DFT results

monoclinic ordered Zr0.5Ti0.5O2 in P2/c, O-site N, on the 4g position, fractional coordinates 0.26, 0.44, 0.99 by r2SCAN with HSE06 band edges (remark: further charges may be stable) => emission width at 300 K (electron capture at charge 0) 0.67 eV
orthorhombic CuBSe2 in Pna21, Se-site Br, site 4a: 0.06 0.6 0.66 by r2SCAN with HSE06 band edges => emission width at 300 K (hole capture at charge 0) 0.22 eV
Zr(PO4)F in C2/c, Al on Zr's site by r2SCAN with HSE06 band edges (remark: further charges may be stable) => emission width at 300 K (electron capture at charge 0) 0.91 eV
monoclinic rubidium bismuth telluride (RbBi5Te8) in C2/m, vacancy on the Te sublattice, Wyckoff site 4i, x = 0.07, y = 0, z = 0.67 by r2SCAN+rVV10 with HSE06 band edges (remark: further charges may be stable) => emission width at 300 K (electron capture at charge +1) 0.28 eV